First-principles data

PbSnSe₂ (R3̄m, No. 166) | HSE | calculated smallest direct gap: 0.356 eV
3R-molybdenum diselenide | LDA (VWN) | effective mass of electrons: 0.54 m_e [measured: MoSe2 (P63/mmc): electron mass = 0.8 m_e (monolayer)]